Crystal  System  Theory  Remark  Adsorption energy before reaction (negative if bound) [eV]  Reaction energy (from the separated reactants to the separated products) [eV]  Reaction energy (from the separated reactants to the separated products, at the best site found) [eV]  Reaction energy (from the separated reactants to the adsorbed products, before desorption) [eV]  Desorption energy of the gaseous product [eV]
silanol-terminated SiO₂(101) in the α-cristobalite structure, αOH = 4.9 OH/nm² (single silanols only)  reaction Zr-O-H* + Hf(NMe2)4 → Zr-O-Hf(NMe2)3* + HNMe2 (next cycle's ligand exchange; following O-H* + ZrCl4 → O-ZrCl3* + HCl and then O-ZrCl3* + H2O → O-ZrCl2(OH)* + HCl and then O-ZrCl2(OH)* + H2O → O-ZrCl(OH)2* + HCl and then O-ZrCl(OH)2* + H2O → O-Zr(OH)3* + HCl; the grafted Zr is bonded to one O and one OH of the surface), 1.63 nm² cell  rev-vdW-DF2//r2SCAN+rVV10  not checked against measurements  -1.71  -1.26  -1.53  -2.59  1.33